Calculated properties

When the gas-phase reaction Y(OiPr)3 → Y(OiPr)2 + OiPr is calculated with ωB97M(2)//PBE0-D3(BJ) (remark: not checked against measurements), the bond strength as the dissociation enthalpy at T = 298 K is 459.2 kJ/mol.
We ran PBEsol on an oxygen-for-sulfur substitution paired with the sulfur vacancy in cubic zinc sulfide (at the lowest point of the migration energy curve) (remark: a rival form or path lies close; not checked against measurements) and found that its relaxation volume in charge state 0 is -37.3 Å^3.
When a copper-for-silicon substitution in disilicon dinitride oxide (Cmc2_1) (charge +1, spin 2, about C1 symmetry, nucleus: Cu with 1 O at 1.78 Å and 3 N at 1.85 to 1.97 Å, part of the defect and with the most spin) is calculated with HSE06 (remark: transition-metal guests' couplings missed their lab check; the orbital term is left out, and may be large), the ⁶³Cu anisotropic HFCC T with A∥ = A_iso + 2T is -43.9 MHz.
When gaseous Si(OMe)3(OAc) (name: (acetato)trimethoxysilane) is calculated with r2SCAN-D4//ωB97X-D3(BJ) (remark: not checked against measurements), the VIE is 9.29 eV and the adiabatic ionization potential is 8.88 eV.
We ran transition-state theory on r2SCAN+rVV10 (no better than guessing on published processes) on the initial uptake of tricarbonyl(trimethylenemethane)ruthenium with no inhibitor on clean Ru(0001) surface versus an a-TiO2 surface with 4.1 OH groups per nm² (precursor gas at 10 Pa) (remark: this method missed its lab check on sticking probabilities; first steps on ideal surfaces, not a film's selectivity; one patch of a glass that a learned potential made; this approach missed its lab check on selectivity; uptake on Ru(0001) may be too high) and found that its base-10 logarithm of the uptake rate on Ru(0001) relative to TiO2 at 150 °C is 9.1 and its base-10 logarithm of the uptake rate on Ru(0001) relative to TiO2 at 250 °C is 8.5.
When hexagonal rhodium monoboride is calculated with optB88-vdW//rev-vdW-DF2 (remark: not checked against measurements), the harmonic ΔG of formation at 200 °C is -0.370 eV per atom, the harmonic ΔG of formation at 300 °C is -0.373 eV per atom and the harmonic ΔG of formation at 400 °C is -0.377 eV per atom.
We ran rev-vdW-DF2//r2SCAN+rVV10 on the reaction Ru(tmm)(CO)3 → Ru(tmm)(CO)2* + CO (Ru(tmm)(CO)3 = tricarbonyl(trimethylenemethane)ruthenium) at a full inhibitor layer of trimethoxy(phenyl)silane (bound by SiPh(OMe)3 + H* → SiC8H11O2* + CH4O; 2.1 per nm²), less one molecule per cell, on amorphous SiO2 surface with an OH density of 4.1 nm⁻² (A = 1.45 nm² per cell) (remark: not checked against measurements; an unconfirmed saddle; one patch of a glass that a learned potential made; the reference layer relaxed to a lower form; the slab has a lower form) and found that its ΔE‡ relative to the separated reactants is 1.10 eV, its reaction barrier from the adsorbed state is 1.79 eV and its change in transition-state energy on inhibition, inhibited minus uninhibited, most favourable site on each surface is 0.02 eV.
When a freestanding [0001]-oriented nanowire, 1.05 nm in diameter, of cobalt (P6_3/mmc) (33 atoms per period) is calculated with RPBE on rescaled PBEsol geometries (remark: this method missed its lab check on elements' work functions), the Φ is 4.20 eV.